First-principles data

## PbSO (P2₁3, #198)
SevenNet-0 (machine-learned potential) results
remark: doubtful: the cell and its end members may not have kept one structure
ΔE_mix vs. Pa3̄ PbO₂ and Pa3̄ PbS₂: 258.8 meV/atom